Calculated properties

ordered Sc$_{0.5}$In$_{0.5}$N [R-3m, rhombohedral], +3% biaxial strain in (11-20), no Poisson relaxation
functional: PET-OMat-S (machine-learned potential)
E$_{strain}$: 27.30 meV/atom
avg. in-plane stress (+ = tension): 11.05 GPa

ordered Mg$_{0.25}$Cd$_{0.75}$O [P3m1, trigonal], -0.5% [0001] uniaxial strain
functional: AM05
E$_{strain}$: 0.097 meV/atom
longitudinal stress in uniaxial tension (+) or compression (−): -0.352 GPa

CdPb$_{3}$SeTe$_{3}$ [Pmmm, orthorhombic], -2.4% [010] uniaxial strain
functional: PBE
remark: doubtful
E$_{strain}$: 6.633 meV/atom

cubic diamond (C), under uniaxial strain of -1.5% in the [110] direction, other dimensions fixed
functional: r2SCAN
E$_{strain}$: 4.924 meV/atom
longitudinal stress in uniaxial tension (+) or compression (−): -18.96 GPa